Simulation summary

1. Co2AlSi2 (P-3m1), Sb_Al, 1 in 6: r2SCAN meta-GGA lattice constant a 3.939 Å, lattice constant c 4.586 Å, mean distance from the doped site to its 6 nearest neighbours 2.415 Å, change in volume per atom 2.386 %
2. SrFeGa4 (Pmma), In substituting for Ga (4-fold site), 1 in 16: r2SCAN meta-GGA lattice constant a 7.881 Å, lattice constant b 3.975 Å, lattice constant c 7.462 Å, mean distance from the doped site to its 2 nearest neighbours 2.525 Å, change in volume per atom 2.211 %
3. La2Pt4CuSi3 (C222): r2SCAN meta-GGA lattice constant a 6.071 Å, lattice constant b 6.090 Å, lattice constant c 9.895 Å
4. Ta2Ru3 (I4/mmm): r2SCAN meta-GGA lattice constant a 3.168 Å, lattice constant c 15.61 Å, density 14.09 g/cm³, mean distance to the nearest neighbour 2.629 Å, shortest distance between two atoms 2.590 Å
5. Sc4InBiN2 (P-6m2): r2SCAN meta-GGA lattice constant a 3.329 Å, lattice constant c 14.54 Å
6. scheelite-type HfGeO4, P_Ge, 1 in 8: r2SCAN meta-GGA lattice constant a 4.858 Å, lattice constant c 10.51 Å, mean distance from the doped site to its 4 nearest neighbours 1.563 Å, change in volume per atom 0.096 %
7. RuFeIr6 (P4/mmm): r2SCAN meta-GGA lattice constant a 3.820 Å, lattice constant c 7.640 Å
8. SnGe8C (Cm): r2SCAN meta-GGA lattice constant a 6.832 Å, lattice constant b 3.945 Å, lattice constant c 16.36 Å